Al in place of Si at the interface of SiO2 on Si(110), abrupt model, 1.59×10¹⁴ per cm² by r²SCAN (remark: includes band bending; an idealized interface; this method failed its lab check) → ΔV_dopant (electron energy, SiO₂ − Si) 0.24 eV
As in place of Ge at the interface of GeO2 on Ge(111), 1.79×10¹⁴ per cm² by HSE (remark: a nearly equal site gives another shift; includes band bending; an idealized interface; this method failed its lab check) → ΔV_dopant (electron energy, GeO₂ − Ge) -0.62 eV
substitutional Ga at the SiO₂/Si(110) interface, Si site, abrupt interface model, 0.8×10¹⁴ atoms/cm² by r²SCAN (remark: includes band bending; an idealized interface; this method failed its lab check) → ΔV_dopant (electron energy, SiO₂ − Si) 0.16 eV
substitutional B at the SiO₂/Si(001) interface, Si site, abrupt interface model, 1.69×10¹⁴ atoms/cm² by HSE (remark: includes band bending; an idealized interface; this method failed its lab check) → ΔV_dopant (electron energy, SiO₂ − Si) 0.40 eV
substitutional As impurity (Ge or Si site) at the SiO₂/Si₀.₇₅Ge₀.₂₅(001) interface, 0.83×10¹⁴ atoms/cm² by r²SCAN (remark: a nearly equal site gives another shift; includes band bending; an idealized interface; this method failed its lab check) → electron potential energy step due to the dopant, SiO₂ side minus Si₀.₇₅Ge₀.₂₅ side -0.59 eV
Sb_Si substitutional defect at the Si(001)-SiO₂ interface, rough-interface model, 0.84×10¹⁴ atoms/cm² by r²SCAN (remark: includes band bending; an idealized interface; this method failed its lab check) → ΔV_dopant (electron energy, SiO₂ − Si) -0.37 eV
N_Si substitutional defect at the Si(001)-SiO₂ interface, rough-interface model, 0.84×10¹⁴ atoms/cm² by r²SCAN (remark: another sort of site lies lower; an idealized interface; this method failed its lab check) → ΔV_dopant (electron energy, SiO₂ − Si) -0.03 eV
substitutional P at the SiO₂/Si(110) interface, Si site, abrupt interface model, 1.59×10¹⁴ atoms/cm² by r²SCAN (remark: a nearly equal site gives another shift; includes band bending; an idealized interface; this method failed its lab check) → ΔV_dopant (electron energy, SiO₂ − Si) -0.52 eV
P in place of Ge or Si at the interface of SiO2 on Si0.5Ge0.5(001), 0.81×10¹⁴ per cm² by r²SCAN (remark: includes band bending; an idealized interface; this method failed its lab check) → electron potential energy step due to the dopant, SiO₂ side minus Si₀.₅Ge₀.₅ side -0.40 eV
Al in place of Ge or Si at the interface of SiO2 on Si0.75Ge0.25(001), 0.83×10¹⁴ per cm² by r²SCAN (remark: includes band bending; an idealized interface; this method failed its lab check) → electron potential energy step due to the dopant, SiO₂ side minus Si₀.₇₅Ge₀.₂₅ side 0.44 eV
substitutional B impurity (Ge or Si site) at the SiO₂/Si₀.₅Ge₀.₅(001) interface, 1.62×10¹⁴ atoms/cm² by HSE (remark: includes band bending; an idealized interface; this method failed its lab check) → electron potential energy step due to the dopant, SiO₂ side minus Si₀.₅Ge₀.₅ side 0.54 eV